Calculated properties

In2Ga4P3Sb3 (P3m1) by hybrid DFT (HSE06) → volume 26.3 Å³ per atom